{"compound": "Rh6AuIn5", "space_group": "Cmmm", "method": "r²SCAN", "occupation n_4d per Rh atom": 8.5, "occupied Rh 4d band center relative to the Fermi level [eV]": -2.24, "occupation n_5d per Au atom": 9.6, "occupied Au 5d band center relative to the Fermi level [eV]": -4.36, "occupation n_5s per In atom": 1.0, "occupied In 5s band center relative to the Fermi level [eV]": -6.74}
{"compound": "CuAl3Se5", "space_group": "P1", "method": "r2SCAN shifted to the HSE06 gap", "n_∞": 2.43, "ε_∞": 5.89, "n(589 nm)": 2.57, "birefringence in the long-wavelength limit": 0.026, "birefringence value (Δn) at λ = 589 nm": 0.036, "Abbe number V_d": 12}
{"compound": "UTc2Cu", "space_group": "P4/mmm", "method": "r²SCAN", "unscreened Drude plasma energy [eV]": 6.03, "lowest principal unscreened plasma frequency [eV]": 5.32, "energy of the lowest-lying plasmon [eV]": 14.86, "plasmonic quality factor −ε_1/ε_2 at 633 nm": 0.10, "solar absorptance α_s (opaque) [%]": 33, "daylight transmission at 10 nm thickness [%]": 12}
{"compound": "Sr2SnBiAs", "space_group": "P21/m", "method": "r2SCAN shifted to the HSE06 gap + spin-orbit coupling", "n_∞": 3.56, "ε_∞": 12.7, "n(589 nm)": 3.91, "birefringence in the long-wavelength limit": 0.993, "birefringence value (Δn) at λ = 589 nm": 0.999, "direct absorption onset at α = 1 μm⁻¹ [eV]": 0.68}
{"compound": "MgHf2Nb", "space_group": "P4/mmm", "method": "r²SCAN", "mean interband ε″ (800–2500 nm)": 29}
{"compound": "La6IrSn2", "space_group": "P-62m", "method": "r²SCAN", "average net Bader charge per La atom [e]": 1.02, "average net Bader charge per Ir atom [e]": -2.37, "average net Bader charge per Sn atom [e]": -1.88}
{"compound": "SrGaO(BO3)", "space_group": "Pccn", "method": "r2SCAN shifted to the HSE06 gap", "direct absorption onset at α = 1 μm⁻¹ [eV]": 6.25, "calculated absorption edge offset above E_g [eV]": 0.52, "direct absorption onset at α = 10 μm⁻¹ [eV]": 6.91, "optical absorption coefficient for vertical transitions at a wavelength of 589 nm [per μm]": 0.00, "maximum theoretical PV efficiency for a 0.5-micrometer-thick absorber (direct absorption only) [%]": 0.0}
{"compound": "KLi2NbSe4", "space_group": "I-42m", "method": "r2SCAN+rVV10 shifted to the HSE06 gap", "calculated absorption edge offset above E_g [eV]": 0.02, "direct absorption onset at α = 10 μm⁻¹ [eV]": 2.67, "optical absorption coefficient for vertical transitions at a wavelength of 589 nm [per μm]": 0.00, "maximum theoretical PV efficiency for a 0.5-micrometer-thick absorber (direct absorption only) [%]": 14.9}
{"compound": "K4NaNi3F12", "space_group": "Im-3m", "method": "r2SCAN+U", "nearest-neighbour Ni–F distance [Å]": 1.87, "nearest-neighbour Na–F distance [Å]": 2.17, "nearest-neighbour K–F distance [Å]": 2.86}
{"compound": "YRh5InAs2", "space_group": "P4/mmm", "method": "r²SCAN", "reflectance (λ = 450 nm) [%]": 55, "reflectance (λ = 550 nm) [%]": 62, "reflectance (λ = 633 nm) [%]": 65, "reflectance (λ = 650 nm) [%]": 65}
{"compound": "Ho2Be2GeO7 melilite", "method": "HSE06", "remark": "4f levels left out", "calculated minimum direct band gap [eV]": 6.33}
{"compound": "ScMgBi2", "space_group": "R3m", "method": "r2SCAN+rVV10", "mean interband ε″ (800–2500 nm)": 9.6}
{"compound": "BaPdSn2", "space_group": "R-3m", "method": "r²SCAN", "Ba 5d partial density of states at the Fermi level per eV per Ba atom": 0.53, "Pd 4d partial density of states at the Fermi level per eV per Pd atom": 0.12, "Sn 5s partial density of states at the Fermi level per eV per Sn atom": 0.016, "Sn 5p partial density of states at the Fermi level per eV per Sn atom": 0.32}
{"compound": "LiZrRuSb", "space_group": "F-43m", "method": "r²SCAN", "r2SCAN band gap without spin-orbit coupling [eV]": 1.48}
{"compound": "MgNi4Si6", "space_group": "I-42m", "method": "r²SCAN", "density of states at the Fermi level [per eV per atom]": 0.32}
{"compound": "Ni4In2N", "space_group": "I4/mmm", "method": "r²SCAN", "average net Bader charge per Ni atom [e]": 0.10, "average net Bader charge per In atom [e]": 0.42, "average net Bader charge per N atom [e]": -1.22}
{"compound": "Y3Ru", "space_group": "Cmcm", "method": "r²SCAN", "CIELAB lightness L*": 77, "a* (CIELAB colour)": 1, "CIE 1976 b* coordinate": -1, "C* (CIELAB color)": 1}
{"compound": "Ca2Pd2Bi3", "space_group": "C2/m", "method": "r2SCAN+rVV10", "unscreened Drude plasma energy [eV]": 3.93, "lowest principal unscreened plasma frequency [eV]": 3.37, "energy of the lowest-lying plasmon [eV]": 11.33, "plasmonic quality factor −ε_1/ε_2 at 633 nm": 0.23, "solar absorptance α_s (opaque) [%]": 42, "daylight transmission at 10 nm thickness [%]": 29}
{"compound": "TaMo4S10", "space_group": "P1", "method": "r2SCAN+rVV10", "occupation n_5d per Ta atom": 3.9, "occupation n_4d per Mo atom": 5.1, "occupied Mo 4d band center relative to the Fermi level [eV]": -3.09, "occupation n_3p per S atom": 4.3, "occupied S 3p band center relative to the Fermi level [eV]": -3.33}
{"compound": "V12Au3Si", "space_group": "Pmmm", "method": "r²SCAN", "calculated band gap with SOC [eV]": 0.00}
{"compound": "CaZrPt2As2", "space_group": "P63/mmc", "method": "r²SCAN", "resistivity–mean free path product along the worst axis [×10⁻¹⁶ Ω m²]": 25.7}
{"compound": "Tl3MnCl6", "space_group": "P-1", "method": "r2SCAN+U+rVV10", "energy above the hull (EAH) [meV per atom]": 49, "crystallographic density D_x [g/cm^3]": 5.31, "formation energy E_f calculated with spin–orbit coupling (SOC) [eV/atom]": -1.180}
{"compound": "La2CuIn8", "space_group": "P4/mmm", "method": "r²SCAN", "B_0 [GPa]": 58}
{"compound": "C6H18Cl2N2O2", "space_group": "P-1", "method": "r2SCAN+rVV10", "m*_DOS (electrons) [m₀]": 2.4, "300 K effective density of conduction-band states N_C [cm^-3]": 9.5e+19, "ΔE to next CB [eV]": 0.41, "effective hole mass [m₀]": 15, "hole density-of-states effective mass [m₀]": 11, "effective density of states in the valence band at 300 K [cm^-3]": 9.3e+20}
{"compound": "Zr3NiCuAuAl3", "space_group": "P-6", "method": "r²SCAN", "G [GPa]": 74.7, "Young's modulus [GPa]": 191, "transverse contraction ratio": 0.28, "crystallographic density D_x [g/cm^3]": 7.33, "bulk modulus of elasticity [GPa]": 142, "A^U": 0.66}
{"compound": "Li2PbIrBr8", "space_group": "P2/m", "method": "r2SCAN+rVV10", "V/N [A^3/atom]": 26.6}
{"compound": "AgTi3Te6", "space_group": "R-3", "method": "HSE06", "calculated electronic band gap [eV]": 0.00}
{"compound": "La5In2Sn", "space_group": "I4/mcm", "method": "r²SCAN", "logarithmic derivative of the magnetic moment with respect to volume": 5.27, "bulk modulus of elasticity [GPa]": 39.6}
{"compound": "MgZrAgZn", "space_group": "F-43m", "method": "r²SCAN", "C11 [GPa]": 126, "C12 [GPa]": 80.8, "C44 [GPa]": 63.8}
{"compound": "Li2AlVO4", "space_group": "P-1", "method": "r2SCAN+U", "m*_DOS (electrons) [m₀]": 8.6, "300 K effective density of conduction-band states N_C [cm^-3]": 6.3e+20, "energy separation to the next conduction band of the same spin [eV]": 0.10, "effective hole mass [m₀]": 13, "hole density-of-states effective mass [m₀]": 15, "effective density of states in the valence band at 300 K [cm^-3]": 1.4e+21}
{"compound": "Y6Si2SbSe3", "space_group": "C2/m", "method": "r2SCAN+rVV10", "V/N [A^3/atom]": 25.4}
{"compound": "Nb5V3S20", "space_group": "Cm", "method": "HSE06", "calculated minimum direct band gap [eV]": 0.46}